DFT results

According to r²SCAN+D3(BJ), SeS (P1) (-1.5% biaxial strain in the (010) plane) (remark: doubtful: it relaxed to a cell whose proportions differ from the given one's by over 8%) has an E_strain of 2.064 meV/atom and a mean in-plane stress (negative in compression) of -0.846 GPa.